Computed values

When the scandium–molybdenum neutral-atom pair in isolation (lowest electronic state found, classical scattering by the repulsive part of the potential, Mo striking Sc at rest, by laboratory energy) is calculated with scalar-relativistic r²SCAN (remark: not checked against measurements), the −(1/N)(dE/dx)_n at E = 313 eV is 516 eV Å², the −(1/N)(dE/dx)_n at E = 940 eV is 981 eV Å², the −(1/N)(dE/dx)_n at E = 3134 eV is 1790 eV Å² and the −(1/N)(dE/dx)_n at E = 9403 eV is 2660 eV Å².
When the germanium–technetium neutral-atom pair in isolation (lowest electronic state found, classical scattering by the repulsive part of the potential, Tc striking Ge at rest, by laboratory energy) is calculated with scalar-relativistic r²SCAN (remark: not checked against measurements), the −(1/N)(dE/dx)_n at E = 235 eV is 498 eV Å², the −(1/N)(dE/dx)_n at E = 704 eV is 936 eV Å², the −(1/N)(dE/dx)_n at E = 2348 eV is 1690 eV Å² and the −(1/N)(dE/dx)_n at E = 7044 eV is 2740 eV Å².
We ran scalar-relativistic r²SCAN on the potassium–calcium neutral-atom pair in isolation (lowest electronic state found, classical scattering by the repulsive part of the potential, K striking Ca at rest, by laboratory energy) (remark: not checked against measurements) and found that its −(1/N)(dE/dx)_n at E = 198 eV is 369 eV Å², its −(1/N)(dE/dx)_n at E = 593 eV is 605 eV Å², its −(1/N)(dE/dx)_n at E = 1976 eV is 938 eV Å² and its −(1/N)(dE/dx)_n at E = 5927 eV is 1230 eV Å².
When the neon–niobium neutral-atom pair in isolation (lowest electronic state found, classical scattering by the repulsive part of the potential, Nb striking Ne at rest, by laboratory energy) is calculated with scalar-relativistic r²SCAN (remark: not checked against measurements), the −(1/N)(dE/dx)_n at E = 560 eV is 511 eV Å², the −(1/N)(dE/dx)_n at E = 1681 eV is 872 eV Å², the −(1/N)(dE/dx)_n at E = 5604 eV is 1480 eV Å² and the −(1/N)(dE/dx)_n at E = 16812 eV is 2030 eV Å².
We ran scalar-relativistic r²SCAN on the tungsten–gold neutral-atom pair in isolation (lowest electronic state found, classical scattering by the repulsive part of the potential, Au striking W at rest, by laboratory energy) (remark: not checked against measurements) and found that its −(1/N)(dE/dx)_n at E = 207 eV is 567 eV Å², its −(1/N)(dE/dx)_n at E = 621 eV is 1140 eV Å², its −(1/N)(dE/dx)_n at E = 2071 eV is 2300 eV Å² and its −(1/N)(dE/dx)_n at E = 6214 eV is 4060 eV Å².
When an isolated pair of neutral Cu and Cd atoms (lowest electronic state found, classical scattering by the repulsive part of the potential, Cu striking Cd at rest, by laboratory energy) is calculated with scalar-relativistic r²SCAN (remark: not checked against measurements), the −(1/N)(dE/dx)_n at E = 157 eV is 314 eV Å², the −(1/N)(dE/dx)_n at E = 470 eV is 594 eV Å², the −(1/N)(dE/dx)_n at E = 1565 eV is 1070 eV Å² and the −(1/N)(dE/dx)_n at E = 4696 eV is 1720 eV Å².
We ran scalar-relativistic r²SCAN on the vanadium–selenium neutral-atom pair in isolation (lowest electronic state found, classical scattering by the repulsive part of the potential, V striking Se at rest, by laboratory energy) (remark: not checked against measurements) and found that its −(1/N)(dE/dx)_n at E = 165 eV is 301 eV Å², its −(1/N)(dE/dx)_n at E = 494 eV is 554 eV Å², its −(1/N)(dE/dx)_n at E = 1645 eV is 932 eV Å² and its −(1/N)(dE/dx)_n at E = 4935 eV is 1390 eV Å².
We ran scalar-relativistic r²SCAN on the hydrogen–tungsten neutral-atom pair in isolation (lowest electronic state found, classical scattering by the repulsive part of the potential, W striking H at rest, by laboratory energy) (remark: not checked against measurements) and found that its −(1/N)(dE/dx)_n at E = 18338 eV is 236 eV Å², its −(1/N)(dE/dx)_n at E = 55014 eV is 347 eV Å², its −(1/N)(dE/dx)_n at E = 183381 eV is 448 eV Å² and its −(1/N)(dE/dx)_n at E = 550143 eV is 498 eV Å².
When the molybdenum–barium neutral-atom pair in isolation (lowest electronic state found, classical scattering by the repulsive part of the potential, Ba striking Mo at rest, by laboratory energy) is calculated with scalar-relativistic r²SCAN (remark: not checked against measurements), the −(1/N)(dE/dx)_n at E = 243 eV is 645 eV Å², the −(1/N)(dE/dx)_n at E = 729 eV is 1250 eV Å², the −(1/N)(dE/dx)_n at E = 2431 eV is 2300 eV Å² and the −(1/N)(dE/dx)_n at E = 7294 eV is 3740 eV Å².
We ran scalar-relativistic r²SCAN on an isolated pair of neutral Mg and Hg atoms (lowest electronic state found, classical scattering by the repulsive part of the potential, Hg striking Mg at rest, by laboratory energy) (remark: not checked against measurements) and found that its −(1/N)(dE/dx)_n at E = 925 eV is 722 eV Å², its −(1/N)(dE/dx)_n at E = 2776 eV is 1310 eV Å², its −(1/N)(dE/dx)_n at E = 9253 eV is 2220 eV Å² and its −(1/N)(dE/dx)_n at E = 27759 eV is 3340 eV Å².
We ran scalar-relativistic r²SCAN on the cadmium–lutetium neutral-atom pair in isolation (lowest electronic state found, classical scattering by the repulsive part of the potential, Cd striking Lu at rest, by laboratory energy) (remark: not checked against measurements) and found that its −(1/N)(dE/dx)_n at E = 164 eV is 409 eV Å², its −(1/N)(dE/dx)_n at E = 493 eV is 787 eV Å², its −(1/N)(dE/dx)_n at E = 1642 eV is 1530 eV Å² and its −(1/N)(dE/dx)_n at E = 4927 eV is 2600 eV Å².
We ran scalar-relativistic r²SCAN on an isolated pair of neutral Lu and Pt atoms (lowest electronic state found, classical scattering by the repulsive part of the potential, Lu striking Pt at rest, by laboratory energy) (remark: not checked against measurements) and found that its −(1/N)(dE/dx)_n at E = 190 eV is 484 eV Å², its −(1/N)(dE/dx)_n at E = 569 eV is 992 eV Å², its −(1/N)(dE/dx)_n at E = 1897 eV is 2020 eV Å² and its −(1/N)(dE/dx)_n at E = 5691 eV is 3610 eV Å².